Computed values

Calculations on a 5-layer stack of MoSe2 in AbA CaC AbA BcB CaC stacking (sites lettered from the bottom, anions in capitals) with rev-vdW-DF2 with spin-orbit coupling (remark: not checked against measurements) yield a calculated band gap of 0.86 eV.
With optB86b-vdW on r²SCAN geometries, we obtain for Ni on the W site in W2N (I41/amd, No. 141) (remark: not checked against measurements; the host's order may not be its lowest) a solution energy (against bulk Ni and bulk W) of 0.14 eV.
With B2GP-PLYP-D3(BJ)//ωB97X-D3(BJ), we obtain for the fragmentation of an isolated Fe(CO)3(PF3) molecule into Fe(CO)3⁻ and PF3 upon electron attachment (remark: not checked against measurements; a ground state's spin is unsure; spin-contaminated) a thermochemical threshold energy at 0 K of 0.37 eV.
Calculations on the reaction Si3H8* + Cl* → SiH3SiH2SiH2* + HCl* on Ni-terminated δ-Ni2Si(100) (axes b < a < c) precovered with 5.7 Cl per nm² (1.05 nm² cell) with r²SCAN+rVV10//rev-vdW-DF2 (remark: the same calculation in rev-vdW-DF2 missed its lab check on clean surfaces' barriers; the barrier may be too high, as the path starts above the reactants' lowest state; the layer rearranges into a higher form than its reference, and a lower one may exist; close to its periodic image, so may depend on the cell's size; the clean surface's value is doubtful) yield an energy of the transition state less that on the clean surface, both relative to the gas of 2.69 eV.